DFT results

Q: What does optB88-vdW//rev-vdW-DF2 give for the reaction CH2CH* → CH2* + CH* on Mo(111) (remark: not checked against measurements)?
A: The reaction energy (each species adsorbed separately) is -0.16 eV.

Q: What does r2SCAN+rVV10//rev-vdW-DF2 give for scission of surface-bound Al(CH3)ClI into surface-bound AlClI and CH3 on the Al/Sc termination of Al3Sc(111) (remark: this method puts whole depositions too far uphill)?
A: The reaction energy (each species adsorbed separately) is 0.42 eV.

Q: What does rev-vdW-DF2 give for CH3NH(a) → CH3(a) + NH(a) on the Si-terminated (111) surface of TiSi2 with the C54 structure (remark: not checked against measurements)?
A: The reaction energy (each species adsorbed separately) is -0.29 eV.

Q: What does rev-vdW-DF2 on r2SCAN+rVV10 geometries give for the reaction Ca-O + H2O → Ca-OH + H-O of one molecule with one Ca-O bond in amorphous CaMgSi2O6 (at one 2.56 Å bond picked as typical, with the attacked Ca bonded to 7 O, and the leaving O to 1 Si, 1 Mg and 2 Ca at angles of 92°, 93° and 96° to the bond) (remark: the same calculation in r2SCAN+rVV10 missed its lab check on reaction energies; a learned potential made the glass; other bonds change too; the search is unsure in glasses with a metal; the molecule falls apart with no barrier)?
A: The reaction energy (from the free gas and the empty glass, negative if favourable) is 0.42 eV.

Task: estimate the r2SCAN+rVV10 result for the etch step (*N)2SiF2 + HF(g) → (*N)SiF3 + *NH (HF breaking the Si-N back bond; once the site has reacted with 1 HF) on Si3N4 (amorphous, surface NH2: 4.3 nm⁻², surface NH: 4.3 nm⁻²) (attack on the 1.73 Å bond of the Si with pre-reaction bonds to F (1.59, 1.61 Å) and N (1.73, 1.75 Å), in a cell of 1.16 nm²) (remark: not checked against measurements; one patch of a glass that a learned potential made; one site of one small amorphous model; other bonds change too; the surface is metastable, as it has a lower form).
Answer: reaction energy (from the separated reactants to the product, at the best site found) -1.43 eV

Q: What does RPBE//rev-vdW-DF2 give for formation of adsorbed H2 from RhH* and H*, leaving Rh*, on Al/Rh-terminated RhAl(110) (remark: this method puts whole depositions too far uphill)?
A: The reaction energy (each species adsorbed separately) is 0.42 eV.

Task: estimate the RPBE//rev-vdW-DF2 result for the step with initial state CN* and final state C* + N* on Ir (211) (remark: not checked against measurements).
Answer: reaction energy (each species adsorbed separately) -0.27 eV

Q: What does optB88-vdW//r2SCAN+rVV10 give for the reaction O-H* + HfCl4 → O-HfCl3* + HCl at a full inhibitor layer of 3-hexyne (bound by hexyne + H* → C6H11*; 2.7 per nm²) on amorphous TiO2 with 4.1 OH/nm² (1.46 nm² surface unit cell) (remark: not checked against measurements; one patch of a glass that a learned potential made; the separated products may be too high)?
A: The reaction energy (from the separated reactants to the separated products) is -0.53 eV.